Computed values

LiNiP in P4/nmm | HSE06 hybrid DFT | calculated band gap 0.00 eV
Zr₂MnVPt₄ in Cmmm | PET-OMat-S (machine-learned potential) | bulk modulus 136 GPa